DFT results

Formula	Case	Method	Remark	E° vs SHE [V]
the aqueous half-reaction [RuO4] + e⁻ ⇌ [RuO4]⁻	-	r2SCAN-D4/SMD//B3LYP-D4 with no outer waters and a literature proton hydration energy	the same calculation in ωB97M-V/SMD missed its lab check; the method's mean absolute error on like measurements is 0.26 V	0.77
the aqueous half-reaction [Sn(C6H4O2)(OH)2(H2O)2] + 2 H⁺ + 2 e⁻ ⇌ [Sn(C6H4O2)(H2O)2] + 2 H2O	ligand, in any protonation state: catecholate	ωB97M-V/SMD//B3LYP-D4 with 12 explicit outer waters	the method's mean absolute error on like measurements is 0.19 V	0.09
aqueous half-reaction [Ru(C4H4O6)(H2O)4]⁺ + e⁻ ⇌ [Ru(C4H4O6)(H2O)3] + H2O	ligand, in any protonation state: L-tartrate	ωB97M-V/SMD//B3LYP-D4 with 12 explicit outer waters	the method's mean absolute error on like measurements is 0.19 V; a structure keeps a stray imaginary mode	-0.01
aqueous-phase redox equilibrium [Ge(OH)$_5$]⁻ + 2 e⁻ + 2 H⁺ ⇌ [Ge(OH)$_3$]⁻ + 2 H$_2$O	-	ωB97M-V/SMD//B3LYP-D4 with 12 explicit outer waters plus a DLPNO-CCSD(T) correction found without them	the method's mean absolute error on like measurements is 0.09 V	-0.21